rhombohedral CsTe₂O₆ [R-3m]
functional: r²SCAN
elastic constant (C11): 229 GPa
elastic constant (C12): 63.5 GPa
elastic constant (C13): 63.9 GPa
elastic constant (C33): 204 GPa
elastic constant (C44): 67.7 GPa
elastic constant (C14): 8.5 GPa

orthorhombic Y₄SiCBi [Cmcm]
functional: r²SCAN
bulk modulus: 74 GPa

MoSe2 [P-6m2]
functional: r2SCAN+rVV10
electron density of states mass: 2.2 m_e
effective density of conduction states at 300 K: 8e+19 per cm³
distance to the next conduction band: 0.10 eV
hole mass: 1.2 m_e
hole density of states mass: 1.1 m_e
effective density of valence states at 300 K: 2.9e+19 per cm³
measured: MoSe2 (phase not stated): hole mass 0.67 m_e (monolayer, spin-resolved, lighter of two spin-split valence bands)

monoclinic Ni₃Mg₂O₈ [C2/m]
functional: r2SCAN+U shifted to the HSE06 gap
theoretical onset above band gap: 0.18 eV
onset of direct absorption at 10 per μm: 2.92 eV
direct absorption at 589 nm: 0.00 per μm
efficiency of an ideal solar cell 0.5 μm thick by direct absorption: 7.2 %

rhombohedral Sc₈Te₄Se₃S [R-3m]
functional: r²SCAN
colour CIELAB (L*): 64
colour CIELAB (a*): 5
colour CIELAB (b*): 15
colour CIELAB (C*): 16

Sr2Pt4InGa3 [P-4m2]
functional: r²SCAN
shear modulus: 14.0 GPa
Young's modulus: 40.1 GPa
Poisson ratio: 0.43
density: 10.3 g/cm³
hydrostatic bulk modulus: 100 GPa
universal anisotropy index: 13

LiCuO2 [C2/m]
functional: r²SCAN
elastic constant (C44): 63.6 GPa
elastic constant (C55): 22.4 GPa
elastic constant (C66): 28.7 GPa
elastic constant (C15): -9.2 GPa
elastic constant (C25): 2.9 GPa
elastic constant (C35): -23.1 GPa

cubic Co₄Mg₃Si₄ [I-43m]
functional: r²SCAN
volume: 14.6 Å³ per atom

cubic W₇Ti [Im-3m]
functional: r²SCAN
states at the Fermi level: 0.31 per eV per atom

tetragonal SnMoV₂ [P4/mmm]
functional: r²SCAN
formation energy: -0.04 eV per atom

trigonal Tc₂NiSr₃O₉ [P-3m1]
functional: r2SCAN+U
states at the Fermi level: 0.21 per eV per atom

orthorhombic FeMgO₃ [Pnma]
functional: r2SCAN+U
states at the Fermi level per eV per atom of its element (Fe 3d): 0.14
states at the Fermi level per eV per atom of its element (O 2p): 0.16